Computed values

With r²SCAN+rVV10, we obtain for cubic strontium titanate (100) (distorted by relaxation) grown on GdFeO3-type SRO (010) (remark: this method missed its lab check) an electronic permittivity of the film's bulk crystal along the normal of 5.65.